When tetragonal ScAsS (P4/nmm) is calculated with r²SCAN, the calculated energy band gap is 0.00 eV.

We ran HSE on cubic Cs$_{3}$TlF$_{4}$ (Pm$\bar{3}$m) and found that its calculated energy band gap is 5.34 eV.

We ran GGA-PBEsol on ScBeC (P63/mmc) and found that its phonon contribution to the resistivity at T = 300 K along the best-conducting axis is 11.97 μΩ-cm, its ratio of the largest to the smallest principal resistivity is 1.10, its phonon-limited electrical resistivity at 77 K from the Ziman formula is 0.50 μΩ-cm, its temperature coefficient of the phonon-limited resistivity at 300 K is 0.50 % per K, its Drude relaxation time at 300 K is 16.2 fs and its DFT-PBEsol intraband plasma frequency is 4.95 eV.

When tetragonal MgSnP$_{2}$ (I$\bar{4}$2d) is calculated with at 0 K, r2SCAN, the max. clamped EO coefficient r$_{ij}$ is 3.27 pm/V, the largest n³r at constant strain is 76.3 pm/V and the clamped (n³r/ε)_max with ε along the field is 7.18 pm/V.

When KNaV2O6 (C2/c) is calculated with r²SCAN, the calculated direct gap E$_{g}$^dir is 3.64 eV.

We ran a learned potential, quasi-harmonic to first order, on a structure that the potential relaxed and DFT didn't on cubic YOs$_{4}$P$_{12}$ (Im$\bar{3}$) and found that its orientationally averaged coefficient of linear thermal expansion α at 300 K from a machine-learned interatomic potential is 6.1 ×10⁻⁶ K⁻¹, its MLIP-predicted mean CLTE, 300 K to 1000 K is 6.9 ×10⁻⁶ K⁻¹, its thermodynamic Grüneisen parameter at 300 K computed with a machine-learned interatomic potential is 1.54, its α$_{V}$ K$_{T}$ (300 K, ML potential) is 3.49 MPa/K, its MLIP-predicted coefficient of thermal expansion α$_{a}$ at 300 K is 6.1 ×10⁻⁶ K⁻¹ and its coefficient of thermal expansion in the b direction at 300 K calculated with a machine learning interatomic potential is 6.1 ×10⁻⁶ K⁻¹.

We ran r²SCAN on cubic PdSiAs (P2$_{1}$3) and found that its ρ is 6.60 g/cm^3, its energy relative to competing phases is 231 meV/atom, its energy of cohesion is 4.05 eV atom⁻¹ and its density of states at the Fermi level is 0.66 per eV per atom.

When cubic Nb$_{4}$C$_{3}$H (Pm$\bar{3}$m) is calculated with r²SCAN, the net magnetic moment μ is 0.00 μB/atom.

We ran r²SCAN on Na2SiAs2 (Ibam) and found that its high-frequency dielectric constant is 7.02.

When trigonal Ca$_{3}$Al$_{2}$Ge$_{4}$O$_{14}$ (P321) is calculated with r²SCAN, the total (electronic + ionic) dielectric constant is 18.3.

When orthorhombic Ba$_{2}$PdTe$_{4}$ (Immm) is calculated with r2SCAN+rVV10, the V/N is 36.8 Å³/atom.

We ran HSE on rhombohedral BaPoO$_{3}$ (R3c) and found that its calculated direct gap E$_{g}$^dir is 3.36 eV and its ρ is 7.41 g/cm^3.